First-principles data

Task: estimate the r²SCAN result for interstitial W in borosilicate glass at 4 B : 15 Si (charge state +2, ground-state site in each structural model, averaged over models) (remark: this method missed its lab check; the glass is a bond-switching model).
Answer: nearest-neighbour distance from W 2.13 Å